Q: What does HSE give for neutral V_Pt in Ca1 Pt4 Si2 in P4_2/mnm (28-atom cell)?
A: The density of states within about 0.4 eV of the Fermi level is 0.294 states/eV per atom.

Task: estimate the BEEF-vdW result for S substituting for O (site 2 of 4) in IrBi3O7 in Cmcm (1 in 28).
Answer: density of states within about 0.4 eV of the Fermi level 0.382 states/eV per atom

Q: What does GGA-PBEsol give for neutral Pd_Ru in Nb2 Pd5 Ru1 in Pbam (32-atom cell)?
A: The density of states within about 0.4 eV of the Fermi level is 0.854 states/eV per atom.

Task: estimate the r2SCAN+rVV10 result for Pb1 Ru1 Sn1 in Ima2.
Answer: density of states within about 0.4 eV of the Fermi level 0.693 states/eV per atom and energy of mixing from RuSn2 and RuPb2 in the I4/mcm structure 18.67 meV/atom

Task: estimate the HSE result for Ga_Si in C1 Mo2 Si2 Y1 in P4/mmm (1 in 16).
Answer: density of states within about 0.4 eV of the Fermi level 0.348 states/eV per atom

Task: estimate the HSE result for Sn substituting for Al in PtNi3Al4 in I4/mmm (1 in 16).
Answer: density of states within about 0.4 eV of the Fermi level 0.301 states/eV per atom

Task: estimate the r²SCAN result for Cd_Ti (10-fold site) in Cu4 Ti3 in I4/mmm (1 in 15).
Answer: density of states within about 0.4 eV of the Fermi level 0.496 states/eV per atom, spin polarisation near the Fermi level 1.17 %, net spin moment of the cell 0.931 μB and largest spin moment on one atom 0.199 μB

Q: What does HSE give for neutral V_Ni in Cu1 Mo1 Ni1 in P-6m2 (36-atom cell)?
A: The density of states within about 0.4 eV of the Fermi level is 0.342 states/eV per atom.

Task: estimate the r2SCAN+SOC result for neutral V_Pd in Pd1 Sn1 Zr1 in P6_3/mmc (36-atom cell).
Answer: density of states within about 0.4 eV of the Fermi level 0.595 states/eV per atom

Task: estimate the r2SCAN-L result for neutral V_W (site 2 of 2) in C6 Hf2 W3 Zr1 in C2/m (24-atom cell).
Answer: density of states within about 0.4 eV of the Fermi level 0.248 states/eV per atom

Q: What does GGA-PBEsol give for neutral V_Al in Al1 Ga1 Mg6 in P4/mmm (64-atom cell)?
A: The density of states within about 0.4 eV of the Fermi level is 0.390 states/eV per atom.

Q: What does HSE give for Zn substituting for In (7-fold site) in Au5In3 in Cmcm (1 in 12)?
A: The density of states within about 0.4 eV of the Fermi level is 0.269 states/eV per atom.

Task: estimate the GGA-PBEsol result for neutral V_Ir in Ir2 Pt1 Sc4 in R-3m (28-atom cell).
Answer: density of states within about 0.4 eV of the Fermi level 0.558 states/eV per atom

Q: What does GGA-PBEsol give for neutral In_i in Ga6 In2 N7 Sb1 in Pm (32-atom cell)?
A: The density of states within about 0.4 eV of the Fermi level is 0.097 states/eV per atom.

Q: What does r²SCAN give for Ge1 Ir2 La1 Si1 in I2_12_12_1?
A: The density of states within about 0.4 eV of the Fermi level is 0.500 states/eV per atom and the energy of mixing from LaIr2Ge2 and LaIr2Si2 in the P4/nmm structure is 2.942 meV/atom.

Q: What does r²SCAN give for neutral V_Y in Ni3 Si2 Y1 in P6_3/mmc (36-atom cell)?
A: The density of states within about 0.4 eV of the Fermi level is 0.549 states/eV per atom.